Simulation summary

formula	symmetry	method	remark	result
HgMg3S3Te	R3m	PET-MAD-S 1.6 (machine-learned potential)	-	enthalpy of formation -1.2 eV atom⁻¹
Cd2Sn2SSeTe2	R3m	PET-OMat-S (machine-learned potential)	without LO-TO splitting	highest Γ-point phonon frequency 168 1/cm
CaCu3PdZn2 intermetallic	Fmm2	DFT-r2SCAN	-	largest Pd–ligand distance in the first coordination shell 3.046 Å
bcc lanthanum	-	PBEsol+D3(BJ)	-	density of states within about 0.2 eV of the Fermi energy 2.759 states/eV per atom; avg. Fermi velocity v_F 3.232 10⁵ m/s